Simulation summary

HISS gives NiCu [Pm-3m, #221] a theoretical band gap of 0.00 eV.
r²SCAN+D3(BJ) predicts that Lu2S2BrI [Pmm2, #25] has a theoretical band gap of 2.91 eV.
DFT-HSE06 gives NiAu [P4/nmm, #129] (remark: doubtful: the cell isn't fully relaxed) a theoretical band gap of 0.00 eV.
SCAN+rVV10 predicts that ZnHf4InC2 [P-6m2, #187] has a theoretical band gap of 0.00 eV.